Calculated properties

1. tetragonal SrZrO3 (strontium zirconium trioxide) (space group P4mm, no. 99), at 6 GPa: GW (G₀W₀@PBE) theoretical Eg 5.03 eV
2. monoclinic Ge2CO6 (space group C2, no. 5), (001) in-plane biaxial strain of +0.8%: HSE06@PBE theoretical Eg 5.66 eV
3. trigonal SnPtS4 (space group P-3m1, no. 164): HSE03 theoretical Eg 1.06 eV
4. YSbO4 (space group Cmmm), at 7.5 GPa: WC theoretical Eg 1.45 eV
5. orthorhombic CaAgPO4 (space group Cmcm, no. 63): HSE06@PBE theoretical Eg 3.74 eV
6. tetragonal lead(II) titanate (space group P4mm, no. 99), (001) in-plane biaxial strain of +3%: r2SCANh theoretical Eg 2.73 eV
7. TiMoS5 (space group Pmn21), at 3 GPa: PBE theoretical Eg 0.00 eV
8. tetragonal Ba2SrTi3O9 (space group P4mm, no. 99), (001) in-plane biaxial strain of -0.8%: LDA theoretical Eg 1.81 eV
9. wurtzite AlN (space group P63mc): GW (G₀W₀@PBE) theoretical Eg 5.65 eV [experiment: band gap 6.2 eV (wurtzite, 300 K, direct)]
10. GeC2O6 (space group C222): HSE06 theoretical Eg 6.08 eV
11. orthorhombic Ba2TiPbO6 (space group Amm2, no. 38), (001) in-plane biaxial strain of +1.5%: r²SCAN theoretical Eg 0.82 eV
12. cubic TiCoMoAl (space group F-43m, no. 216), cell parameters taken from TiWMoAl: PBE theoretical Eg 0.00 eV